Within HSE06, CuPtNiGa [P4/nmm, #129] (on the lattice of PtAuNiGa) is found to have a density of states within about 0.2 eV of the Fermi level of 0.323 states/eV per atom.
TaNi7 [P-6m2, #187] was studied in SCAN+rVV10 (remark: doubtful: the average over energy may be far from the value at the Fermi level itself, and can even change the other way), where its density of states within about 0.2 eV of the Fermi level equals 1.403 states/eV per atom.
Pd2AgAuZn [Cmcm, #63] was studied in TASK, where its density of states within about 0.2 eV of the Fermi level equals 0.252 states/eV per atom.
Within AM05, Ti2ZnGa [P4/mmm] (+1.2% biaxial strain in the (001) plane) is found to have a density of states within about 0.2 eV of the Fermi level of 0.899 states/eV per atom, a mean Fermi velocity of 2.515 10⁵ m/s, an energy relative to the unstrained cell of 1.403 meV/atom and a mean in-plane stress, positive in tension of 1.258 GPa.
Within BEEF-vdW, Co3Ru [P-6m2] is found to have a density of states within about 0.2 eV of the Fermi level of 1.134 states/eV per atom, a mean Fermi velocity of 3.021 10⁵ m/s, a spin polarisation near the Fermi level of -22.53 % and a largest spin moment on one atom of 1.706 μB.
YAg2Al2 [I4/mmm, #139] was studied in r2SCAN, where its density of states within about 0.2 eV of the Fermi level equals 0.468 states/eV per atom.
Sc2RuNi [P4/mmm, #123] was studied in BEEF-vdW, where its density of states within about 0.2 eV of the Fermi level equals 0.393 states/eV per atom and its mean Fermi velocity equals 4.163 10⁵ m/s.
Sn3S2Te4 [P3m1] (+4.5% uniaxial strain along [11-20], other dimensions held) was studied in vdW-DF-C09, where its density of states within about 0.2 eV of the Fermi level equals 0.354 states/eV per atom.
Within PBEsol, V2B [I4/mcm] (at 5 GPa) is found to have a density of states within about 0.2 eV of the Fermi level of 0.603 states/eV per atom.
RbMnS2 [I-4m2] (on the lattice of RbMnSe2) was studied in LDA, where its density of states within about 0.2 eV of the Fermi level equals 0.679 states/eV per atom, its mean Fermi velocity equals 2.479 10⁵ m/s, its spin polarisation near the Fermi level equals 40.27 %, its largest spin moment on one atom equals 3.297 μB, its magnetocrystalline anisotropy (positive for an easy axis) equals 0.071 meV/atom and its magnetocrystalline anisotropy per volume (positive for an easy axis) equals 0.447 MJ/m³.
Zr2Sn [P63/mmc] was studied in r2SCAN, where its density of states within about 0.2 eV of the Fermi level equals 0.345 states/eV per atom.
MnCuSn [I4mm] (at 8 GPa) was studied in PBEsol, where its density of states within about 0.2 eV of the Fermi level equals 0.836 states/eV per atom, its mean Fermi velocity equals 2.766 10⁵ m/s, its spin polarisation near the Fermi level equals -63.17 % and its largest spin moment on one atom equals 2.872 μB.
Within r²SCAN+SOC, Ni5Pd [P4/mmm, #123] is found to have a density of states within about 0.2 eV of the Fermi level of 1.331 states/eV per atom, a largest spin moment on one atom of 0.775 μB and a largest orbital moment on one atom, in size of 0.055 μB.
Within PBEsol, Co2Nb3Ge4 [C2/m] is found to have a density of states within about 0.2 eV of the Fermi level of 0.661 states/eV per atom, a spin polarisation near the Fermi level of -5.65 % and a largest spin moment on one atom of 0.387 μB.
MgYNi4 [F-43m] (+2% uniaxial strain along [110], other dimensions held) was studied in PBEsol, where its density of states within about 0.2 eV of the Fermi level equals 0.873 states/eV per atom, its energy relative to the unstrained cell equals 3.455 meV/atom and its uniaxial stress, positive in tension equals 4.188 GPa.
TiZnSn [P6_3/mmc, #194] (on the lattice of TiZnAl) was studied in HSE06, where its density of states within about 0.2 eV of the Fermi level equals 0.750 states/eV per atom, its elastic constant C11 equals 91.55 GPa, its elastic constant C12 equals 376.8 GPa, its elastic constant C13 equals 141.8 GPa, its elastic constant C33 equals 231.5 GPa and its elastic constant C44 equals 81.87 GPa.